DFT results

crystal	system	functional	remark	infrared intensity (per cell, field normal to the surface) [km/mol]
hydroxylated α-cristobalite SiO<sub>2</sub>(101) (single silanols, 4.9 OH/nm²)	band of the bend of OH bonded to Hf and Si (mixed with the Si-O stretch of OH bonded to Si; bend of OH bonded to Si; the higher in wavenumber of 2 such; 2 modes per cell) at the reacting site before the step Hf-O-H* + SiCl4 → Hf-O-SiCl3* + HCl (earlier: HfCl4 binds at O-H and loses Cl as HCl, then H2O replaces the grafted group's Cl with OH, releasing HCl (three times)), 1.6 nm² surface cell	rev-vdW-DF2	not checked against measurements	16